Calculated properties

gallium nitride, vacancy–Zn defect pair (V_Ga–Zn_Ga), charge -1, spin 3/2, about C1 symmetry, nucleus: Ga with 4 N at 1.93 to 1.95 Å, 3.86 Å from the atom with the most spin; HSE06 (remark: the isotropic part lacks core polarization); principal ⁶⁹Ga hyperfine value (smallest in size): -32.4 MHz; principal ⁶⁹Ga hyperfine value (middle in size): -33.0 MHz; principal ⁶⁹Ga hyperfine value (largest in size): -33.9 MHz
gallium phosphide, vacancy–S defect pair (V_Ga–S_P), charge 0, spin 1, about C3v symmetry, nucleus: Ga with 4 P at 2.36 to 2.38 Å, 2.36 Å from the atom with the most spin, mean of 6 alike; HSE06 (remark: rough, as it's sensitive to the k-mesh; the isotropic part lacks core polarization); principal ⁶⁹Ga hyperfine value (smallest in size): -4.45 MHz; principal ⁶⁹Ga hyperfine value (middle in size): -13.3 MHz; principal ⁶⁹Ga hyperfine value (largest in size): -14.7 MHz
gallium arsenide, Te–Ga defect pair (Te_As–Ga_As), charge 0, spin 1/2, about Cs symmetry, nucleus: Ga with 4 As at 2.46 Å, 6.18 Å from the atom with the most spin; HSE06 (remark: the isotropic part lacks core polarization); principal ⁶⁹Ga hyperfine value (smallest in size): 35.1 MHz; principal ⁶⁹Ga hyperfine value (middle in size): 36.2 MHz; principal ⁶⁹Ga hyperfine value (largest in size): 57.7 MHz
β-Ga2O3 (space group C2/m), Tc on Ga's site, charge +3, spin 1/2, on the Ga site with 4 O at a mean 1.84 Å, about Cs symmetry, nucleus: Ga with 6 O at 1.91 to 2.20 Å, 3.49 Å from the atom with the most spin, mean of 2 alike; HSE06 (remark: the isotropic part lacks core polarization); principal ⁶⁹Ga hyperfine value (smallest in size): 1.68 MHz; principal ⁶⁹Ga hyperfine value (middle in size): 1.75 MHz; principal ⁶⁹Ga hyperfine value (largest in size): 3.06 MHz